DFT (LDA) gives monoclinic ordered GeS0.5Se0.5 (space group P2_1/m) ([010] axis strained uniaxially by -1.5%) a volume of 20.1 Å³/atom.
PBE+D3(BJ) predicts that trigonal BaSiN2 (space group P3m1) has a formation energy of -0.33 eV/atom.
DFT-PBEsol gives hexagonal ordered W0.8Mo0.2N (space group P-6m2) (biaxial ε_∥ = +1.6%, (0001) plane) a lattice constant a of 2.892 Å, a lattice constant c of 14.18 Å, a density of 14.57 g/cm³, a mean distance to the nearest neighbour of 2.181 Å, a shortest distance from W to its first shell of neighbours of 2.157 Å and a longest distance from W to its first shell of neighbours of 2.194 Å.
PET-OMat-S (machine-learned potential) gives orthorhombic NiCuAl2 (space group Imm2) a formation energy of -0.32 eV/atom.
DFT-PBEsol gives a free-standing 2D crystal of SnSe2 (biaxial strain ε_∥ = +1.5%) an energy relative to the unstrained cell of 4.183 meV/atom and a mean in-plane stress, positive in tension of 1.131 N/m.
DFT-PBE gives Pt3NiGeSi3 (space group Pm) (at 8 GPa) a lattice constant a of 5.512 Å, a lattice constant b of 3.521 Å, a lattice constant c of 5.914 Å, a density of 11.59 g/cm³, a mean distance to the nearest neighbour of 2.374 Å and a shortest distance from Ge to its first shell of neighbours of 2.414 Å.
DFT-PBEsol predicts that Ti2TaNbSi8 (space group Cm) has a lattice constant a of 7.051 Å, a lattice constant b of 7.161 Å, a lattice constant c of 7.001 Å, a density of 5.770 g/cm³, a mean distance to the nearest neighbour of 2.503 Å and a β of the conventional cell of 104.6 °.
PET-OMat-S (machine-learned potential) predicts that trigonal TiCoNiSi6 (space group P3m1) ([11-20] axis strained uniaxially by +2%) has a volume of 14.3 Å³/atom.
GFN1-xTB (tight binding) gives hexagonal BN (space group P-6m2) a bulk modulus of 125 GPa. Experiment gives BN (c-BN, F-43m) a bulk modulus of 398.6 GPa.
DFT (LDA) predicts that a free-standing 2D crystal of MoS2 (+1.6% in-plane uniaxial strain perpendicular to the shortest lattice vector) has a lowest optical phonon at the zone centre (negative if imaginary) of 285.5 cm⁻¹.
PET-MAD-S 1.6+D3(BJ) (machine-learned potential) predicts that Ga4AlP5 (space group I-4) has a formation energy of -0.56 eV/atom.
PET-OMat-S+D3(BJ) (machine-learned potential) gives trigonal Ga3Sc2InN6 (space group P3m1) a bulk modulus of 200 GPa.